DFT results

| Compound | Symmetry | Theory | Result |
|---|---|---|---|
| TlHgPS4 | P21/m | r²SCAN with spin–orbit coupling | valence-band spin splitting 0.00 meV; linear spin-splitting coefficient for holes 0.00 eV Å; conduction band spin-splitting energy 0.00 meV; k-linear conduction-band spin-splitting coefficient 0.00 eV Å |
| Ti<sub>10</sub>ZnSb<sub>5</sub> | #97 | r2SCAN | cell volume per atom 18.0 Å³/atom |